First-principles data

| Crystal | Space group | Case | Functional | Calculated Eg^dir [eV] |
|---|---|---|---|---|
| Bi2MgK2Rb2 | #166 | at the lattice parameters of Rb2K2CdBi2 | HSE06 | 0.854 |
| K4NiPdS4 | C2/m | -3.6% biaxial strain in the (001) plane, other dimensions held | DD-r²SCANH | 3.130 |
| C6H3Cl2NO2 | #11 | at p = 2 GPa | HSE06+D3(BJ) | 3.343 |
| ZnBe2CdS4 | #156 | - | LDA | 1.871 |
| ordered Sc0.6Ga0.4N | #119 | - | HSE06 | 3.221 |
| SbSe2 | C2/m | +1% biaxial strain in the (001) plane | r²SCAN50 | 3.405 |
| alpha-CF4 | #15 | (001)-plane biaxial strain: +1% | evGW0@r²SCAN | 15.23 |
| GaAsO4 | #20 | - | PBEsol | 3.239 |